formula & symmetry & system & method & remark & result \\
\hline
Fe2RuHg & P42/mcm & - & DFT (r2SCAN) & - & E$_{form}$ 0.29 eV/atom \\
orthorhombic AlLiMgP$_2$ & Pna2$_1$, orthorhombic & - & DFT (r2SCAN) & - & net spin moment 0.00 μB/atom \\
tetragonal Co$_3$NiSi$_8$ & I4/mmm, tetragonal & - & DFT (r2SCAN) & - & atomic volume 12.6 Å^3/atom \\
orthorhombic AgAu$_{13}$Cu$_8$Pd$_2$ & Cmmm, orthorhombic & - & DFT (r2SCAN) & - & K$_0$ 155 GPa \\
cubic CaDy$_2$O$_4$ & Fd-3m, cubic & - & r²SCAN+rVV10 & - & electron DOS mass 0.49 m_e; hole density-of-states effective mass 8.36 m_e; smallest vertical gap to the next band up among states near the conduction band edge 0.03 eV; lightest principal electron mass 0.48 m_e; largest principal value of the conduction-band effective mass tensor 0.48 m_e; magnitude of the exchange splitting of the conduction band edge 0.00 eV \\
MgFeSi2Te2 & C2/m & - & DFT (r2SCAN) & - & E$_{form}$ -0.20 eV/atom \\
tetragonal ScOF (scandium oxyfluoride) & P4$_2$/m, tetragonal & - & hybrid DFT (HSE06) & - & computed E$_g$ (direct) 6.74 eV \\
monoclinic S$_3$ScSeSiTl & P2$_1$, monoclinic & - & DFT (r2SCAN) & - & K$_0$ 30 GPa \\
tetragonal AgAu$_2$NbTe$_4$(111) surface & P-42m, tetragonal & - & r²SCAN+rVV10 & may be polar & surface energy per unit area 0.58 J/m2 \\
monoclinic La$_2$TeO$_6$ (lanthanum orthotellurate) & P2$_1$, monoclinic & - & DFT (r2SCAN) & - & density 6.07 g/cm³; ΔE vs. competing phases 14 meV/atom; cohesive energy E$_c$ 5.75 eV/atom \\
monoclinic F$_8$S & C2/c, monoclinic & - & r²SCAN+rVV10 & - & net spin moment 0.00 μB/atom \\
LiTlBa2Te3 & Cmce & - & r²SCAN+rVV10 & - & atomic volume 36.9 Å^3/atom \\
monoclinic Ga$_4$In$_2$O$_{15}$Si$_3$(001) surface & P2$_1$/m, monoclinic & - & DFT (r2SCAN) & - & surface energy per unit area 0.58 J/m2 \\
orthorhombic B$_2$CaO$_8$Si$_2$ & Pnma, orthorhombic & - & DFT (r2SCAN) & - & computed E$_g$ (direct) 6.48 eV \\
monoclinic Be$_3$Cd$_8$O$_{11}$ & Cc, monoclinic & - & DD-RSH-CAM with spin-orbit coupling & - & computed E$_g$^dir − E$_g$ (DD-RSH-CAM) 0.00 eV \\
monoclinic O$_{11}$S$_4$ & P2$_1$, monoclinic & - & DFT (r2SCAN) & - & K$_0$ 7 GPa \\
triclinic CrMoO$_6$ & P-1, triclinic & - & hybrid DFT (HSE06) & - & computed band-gap energy 3.15 eV \\
monoclinic CsN$_{30}$Y$_{30}$ & C2/m, monoclinic & - & r²SCAN+rVV10 & - & rigidity modulus 114 GPa; Young's modulus E 274 GPa \\
orthorhombic La$_2$OSn & Cmcm, orthorhombic & - & DFT (r2SCAN) & - & rigidity modulus 32 GPa; Young's modulus E 82 GPa \\
MnBi7GdGe7Te20 & Cm & - & r²SCAN+rVV10 & the magnetic order is undecided & maximum local magnetic moment 7.07 μB; magnetisation μ$_{0M}$ 0.12 T; E(lowest non-FM order) − E(FM) 0.0 meV per magnetic atom \\
orthorhombic NiPSe(100) surface & Pbcn, orthorhombic & NM calculation & DFT (r2SCAN) & - & surface energy per unit area 0.09 J/m2 \\
tetragonal AcSi$_2$ & I4$_1$/amd, tetragonal & - & r²SCAN+rVV10 & - & K$_0$ 77 GPa \\
Cs6Rb8Si4Te3F24 & R-3m & (0001) surface & HSE06, as a correction to r²SCAN & about 0.6 eV more on a face of like energy & ionization energy of the lowest-energy surface (HSE06) 3.15 eV; depth of the HSE06 conduction band minimum below the vacuum level 0.21 eV \\
rhombohedral C$_{14}$GeHf$_{21}$Sb$_{10}$Sn$_3$Tl & R3, rhombohedral & - & DFT (r2SCAN) & - & atomic volume 20.9 Å^3/atom \\
half-Heusler GaPtTa & - & - & DFT (r2SCAN) & - & net spin moment 0.00 μB/atom \\
Ti8Ta17W7 & Fm-3m & (311) surface & DFT (r2SCAN) & - & surface energy per unit area 2.78 J/m2 \\
monoclinic F$_2$GaO$_8$S$_2$Tl & P2$_1$/c, monoclinic & - & hybrid DFT (HSE06) & - & computed band-gap energy 4.27 eV \\
AuCrS2 & R-3m & - & r²SCAN+rVV10 & - & K$_0$ 92 GPa \\
monoclinic InSSe & P2$_1$/c, monoclinic & - & hybrid DFT (HSE06) & - & computed band-gap energy 2.12 eV \\
tetragonal GaIn$_4$Nb$_2$ & P4/mbm, tetragonal & - & DFT (r2SCAN) & - & atomic volume 20.7 Å^3/atom \\
orthorhombic Al$_4$As$_2$S$_3$ & Cmc2$_1$, orthorhombic & - & hybrid DFT (HSE06) & - & computed band-gap energy 3.61 eV \\
orthorhombic FePTa(112) surface & Pnma, orthorhombic & NM calculation & r²SCAN+rVV10 & - & surface energy per unit area 2.79 J/m2 \\